Computed values

DFT (r2SCAN) predicts that Mn on Ti's site in anatase TiO2 [I41/amd] (remark: this charge state isn't settled) has a d_min(Mn–O), q = +2 of 1.77 Å and a displacement of Mn from the lattice site in charge state +2 of 0.09 Å. DD-RSH-CAM gives Mn on Ta's site in B-Ta2O5 [C2/c] a d_min(Mn–O), q = +2 of 1.83 Å, a displacement of Mn from the lattice site in charge state +2 of 0.22 Å, a d_min(Mn–O), q = +1 of 1.77 Å, a displacement of Mn from the lattice site in charge state +1 of 0.29 Å, a d_min(Mn–O), q = 0 of 1.84 Å and a displacement of Mn from the lattice site in charge state 0 of 0.22 Å. hybrid DFT (HSE06) gives Mn on Zr's site in ZrO2 [P42/nmc] a d_min(Mn–O), q = 0 of 1.86 Å, a displacement of Mn from the lattice site in charge state 0 of 0.38 Å, a d_min(Mn–O), q = -1 of 1.90 Å, a displacement of Mn from the lattice site in charge state -1 of 0.31 Å, a d_min(Mn–O), q = -2 of 2.12 Å and a displacement of Mn from the lattice site in charge state -2 of 0.01 Å. DFT (r2SCAN) gives an interstitial manganese atom (Mn_i) in ZnInGaO4 [R3m] (remark: the guest may have taken a host atom's site) a d_min(Mn–O), q = +4 of 1.78 Å and a d_min(Mn–O), q = +3 of 1.85 Å. hybrid DFT (HSE06) gives interstitial Mn in rutile SnO2 [P42/mnm] (remark: this charge state isn't settled) a d_min(Mn–O), q = +4 of 1.83 Å, a d_min(Mn–O), q = +3 of 1.83 Å and a d_min(Mn–O), q = +2 of 1.95 Å. DD-RSH-CAM gives an interstitial manganese atom (Mn_i) in MgO a d_min(Mn–O), q = +3 of 1.84 Å, a d_min(Mn–O), q = +2 of 1.84 Å, a d_min(Mn–O), q = +1 of 1.84 Å and a d_min(Mn–O), q = 0 of 1.84 Å. DFT (r2SCAN) predicts that indium-site manganese (MnIn) in bixbyite In2O3 (Wyckoff 24d, CN = 6 (O), d_avg = 2.19 Å) has a d_min(Mn–O), q = +2 of 1.85 Å, a displacement of Mn from the lattice site in charge state +2 of 0.03 Å, a d_min(Mn–O), q = +1 of 1.93 Å, a displacement of Mn from the lattice site in charge state +1 of 0.04 Å, a d_min(Mn–O), q = 0 of 1.93 Å and a displacement of Mn from the lattice site in charge state 0 of 0.09 Å.